First-principles data

[r2SCAN] TaZnAl2 in P4/mmm, Mo substituting for Ta, 1 in 8: density of states within about 0.4 eV of the Fermi level = 0.415 states/eV per atom
[r2SCAN] Al5AgTi4 in P4/mmm, tetragonal, neutral missing Al atom (v_Al) (site 1 of 3), supercell size: 40 atoms: mean outward shift of the defect site's first shell of neighbours = -0.009 Å, largest shift of a host atom = 0.067 Å